crystal; space group; method; result
γ-Fe2WO6; -; r2SCAN+U; "shear modulus 85 GPa; Young's modulus 224 GPa"
CaRh; Pm-3m, No. 221; DFT-r2SCAN; "spin polarisation of the current, negative for the minority spin 0.00 %; lowest plasma frequency of any direction 6.31 eV; highest plasma frequency of any direction 6.31 eV; resistivity times mean free path 9.5 10⁻¹⁶ Ω m²; resistivity times mean free path, along the best axis 9.5 10⁻¹⁶ Ω m²; resistivity times mean free path, along the worst axis 9.5 10⁻¹⁶ Ω m²"
Ti2WPd; P4/mmm, No. 123; DFT-r2SCAN; "shear modulus 64 GPa; Young's modulus 171 GPa"
Y2GeP(010) surface; Cmcm, No. 63; the study of adsorption in HSE06 (starting from r2SCAN's structures); "adsorption energy of O by HSE06 -1.62 eV; adsorption energy of S by HSE06 -2.12 eV; adsorption energy of O less that of S by HSE06 0.51 eV"